crystal  space group  system  theory  calculated band gap E_g [eV]  measured
In3AsSSe2  Pmn21  (100) surface, 4.1 Å film  BEEF-vdW  1.85  -
tantalum niobium boride (Ta3NbB4)  Pm-3m  -  WC  0.00  -
perovskite BiInO3 (100) surface  Pna21  t_film = 8.9 Å  PBEsol+D3  2.21  -
RhBi4 intermetallic  P4/nbm  -  HSE06  0.00  RhBi4 (hexagonal): band gap = 0 eV (a metal, no gap)
Zr2SSeTe2  Pm  2D form, number of layers: 2  r2SCAN+D3(BJ)  0.00  -
Se  Cmcm  (110) surface, 8.7 Å film  HSEsol  0.00  bulk Se (trigonal): band gap = 1.8 eV (300 K, direct)
Cs2MnF2Cl4  I4/mmm  -  r²SCAN  1.34  -
magnesium lutetium aluminum oxide (MgLuAlO4)  R3m  (11-20) surface, t_film = 5.0 Å  HSE06  4.49  -
Ti4PtZn intermetallic  P4/mmm  (110) surface, t_film = 8.8 Å  HSE06  0.00  -
BaSr3Mg2S4Br4  Amm2  -  r²SCAN  3.05  -
SnTe  Pnma  -  HSE06  0.50  SnTe (NaCl type, Fm-3m): band gap = 0.18 eV (at L)
RaAg2SiSe4  I222  (001) surface, 12.5 Å film  r²SCAN  1.39  -